Crystal; System; Method; Remark; Result
SiO2(101) (α-cristobalite, single SiOH: 4.9 nm⁻²); "Si atom (in C4H12NSi; bonded to 2 H and N, and to O of the surface) of the adsorbed product of the step O-H* + SiH2(NEt2)2 → O-SiH2(NEt2)* + HNEt2, surface coverage 0.61 nm⁻²"; r²SCAN ΔSCF on r²SCAN+rVV10 geometries; "not checked against measurements; the product may have lower forms"; "core-level Si 2p3/2 binding-energy shift (relative to Si bonded to 2 H and 2 N in gaseous SiH2(NEt2)2) 1.31 eV; initial-state part of the Si 2p3/2 shift (relative to Si bonded to 2 H and 2 N in gaseous SiH2(NEt2)2) 1.64 eV; final-state (screening) part of the Si 2p3/2 shift (relative to Si bonded to 2 H and 2 N in gaseous SiH2(NEt2)2) -0.33 eV"
monoclinic HfO2(-111) hydroxylated to 2.3 bridged and 2.3 terminal OH groups/nm²; "Si atom (in Cl3Si; bonded to 3 Cl, and to 2 O of the surface) of the adsorbed product of the step O-H* + SiCl4 → O-SiCl3* + HCl, surface coverage 0.76 nm⁻²"; HSE06 ΔSCF on r²SCAN+rVV10 geometries; "not checked against measurements; the product may have lower forms"; silicon 2p3/2 core-electron binding energy shift (ΔCEBE) from Si bonded to 4 Cl in gaseous SiCl4 -2.49 eV
bare (0001)-oriented ruthenium surface; Si atom (bonded to H and 3 Cl) of intact adsorbed SiHCl3, surface coverage 0.99 nm⁻²; RPBE ΔSCF on r²SCAN+rVV10 geometries; "not checked against measurements; at best metastable, as a reacted form is lower"; Si 2p3/2 XPS chemical shift with respect to Si bound to H and 3 Cl in gas-phase SiHCl3, aligned to the vacuum level by adding the adsorbate-free surface's work function -1.67 eV
clean Si(100)-p(2×2) with buckled dimers; "Si atom (in H8NSi3; bonded to 2 H and N, and to Si of the surface) of reacted trisilylamine (split into H8NSi3 (on Si) and H (on Si)), surface coverage 0.85 nm⁻²"; r²SCAN ΔSCF on r²SCAN+rVV10 geometries; "not checked against measurements; other products may be lower"; "Si 2p3/2 binding energy shift relative to Si bonded to 3 H and N in gas-phase SiH3(NSi2H6) -1.22 eV; initial-state part of the Si 2p3/2 shift (relative to Si bonded to 3 H and N in gaseous SiH3(NSi2H6)) 0.98 eV; final-state (screening) part of the Si 2p3/2 shift (relative to Si bonded to 3 H and N in gaseous SiH3(NSi2H6)) -2.20 eV"